We ran HSE06 ΔSCF on r2SCAN geometries on an O atom (of a hydroxyl; neighbours Zn at 1.99 Å (which has 4 O), Zn at 2.04 Å (6 O), In at 2.15 Å (6 O); H at 1.007 Å; 1.01 Å from the defect) at interstitial H (charge +1; as a hydroxyl; nearest metals Zn at 2.3 Å, Zn at 2.3 Å, Zn at 2.6 Å, Zn at 2.6 Å and In at 2.8 Å) in a-InGaZnO4 (remark: a learned potential made the glass; without the cell's charged background, about 0.2 eV higher per unit of positive charge) and found that its core-level O 1s binding-energy shift (relative to its element's mean in the defect-free film) is 0.83 eV.